DFT results

crystal & system & functional & remark & result \\
\hline
hydrogen-terminated Si(111) surface & reaction H* + H* → H2(g) (recombinative desorption) at two neighbouring top atoms (Si-H and Ge-H), 1.15 nm² cell & rev-vdW-DF2//r²SCAN+rVV10 & not checked against measurements & energy change of reaction, final state = separated products 1.97 eV; energy change of reaction up to the adsorbed products 1.91 eV; desorption energy E_des (gaseous product) 0.06 eV \\
bond scission of adsorbed NH2N that gives NH2* and N* on molybdenum (110) & - & RPBE//rev-vdW-DF2 & not checked against measurements & ΔE_rxn (species adsorbed separately) -1.86 eV \\
reaction W(CH3C(CH2)(CH3)N)((CH3)3CN)* → W((CH3)3CN)* + CH3C(CH2)(CH3)N* on Si-terminated tetragonal WSi2(112) & - & RPBE//rev-vdW-DF2 & this method puts whole depositions too far uphill & ΔE_rxn (species adsorbed separately) -0.01 eV \\
clean Co(0001) surface & reaction Ru(tmm)(CO)3 → C7H5O3Ru* + H* (by C-H scission; Ru(tmm)(CO)3 = tricarbonyl(trimethylenemethane)ruthenium) at a full inhibitor layer of ethanol (bound by EtOH → C2H5O* + ½ H2; 5.4 per nm²), less one molecule per cell,, 1.47 nm² cell & optB88-vdW//r²SCAN+rVV10 & not checked against measurements; the inhibitors move aside, over an unknown barrier; the reference layer relaxed to a lower form & E(adsorbed products) − E(separated reactants) 0.09 eV \\